Calculated properties

optB88-vdW predicts that a (100)-oriented HgGeSe surface (P2₁/m) (film thickness 15.7 Å) has a work function of 4.39 eV.
HSE gives a (110)-oriented Ca₅Mg₄Al surface (P4/mmm) (film thickness 8.2 Å) a work function of 3.18 eV.
GGA-PBEsol predicts that an isolated sheet of Pd₅BiSe₂ has a work function of 4.66 eV.
HSE gives the (11-20) surface of YAgAl (P-6m2) (6.9 Å film) (remark: doubtful: the cells may differ in a second way, such as a distortion that only some of them made, so their differences needn't come from the stated change) a work function of 3.79 eV.
r²SCAN predicts that a (001)-oriented Ni₂SeTe₂ surface (P1̄) (film thickness 5.0 Å) has a work function of 4.94 eV.
HSE gives a (010)-oriented Nb₃Pd surface (Cmmm) (film thickness 6.6 Å) a work function of 4.46 eV.
HSEsol+SOC gives a (112̄0)-oriented MoRuGe surface (P6̄m2) (film thickness 6.3 Å) a work function of 4.66 eV.
HSE gives a (101̄1)-oriented Nb₂W₅ surface (R3̄m) (film thickness 7.6 Å) a work function of 3.95 eV.
DFT-LDA predicts that the (010) surface of Sc6GeSe2S3 (C2/m) (16.8 Å film) has a work function of 3.40 eV.
GGA-PBEsol predicts that a (100)-oriented LaAu₂Ag₂ surface (I4/mmm) (film thickness 4.0 Å) has a work function of 4.10 eV.
r²SCAN gives a (010)-oriented PtSi₂ surface (Pnnm) (film thickness 12.0 Å) a work function of 4.76 eV.
HSE predicts that a (0001)-oriented film of Ta₂WCo₉ (~12 Å slab cut parallel to {111} of the cubic parent structure, with Ru occupying the outermost Co sites) has a work function of 5.40 eV.